formula, system, method, remark, classical electron capture barrier at charge +1 from the configuration coordinate diagram [eV], electron capture barrier from Marcus theory (initial charge state +1) [eV], "E_b,p (classical, CC diagram, q = 0 before capture) [eV]", "non-radiative hole-capture barrier by Marcus theory, starting from charge state 0 [eV]"
β-Si3N4, "C–H complex (C_Si–H_i), total magnetic moment 0 μB for q = +1 and 1 μB for q = 0", DFT (r2SCAN), "one charge is never the lowest (negative U); one vibration describes it poorly; such barriers missed their lab check, and real ones can be far lower", 2.48, 0.59, 0.66, 0.33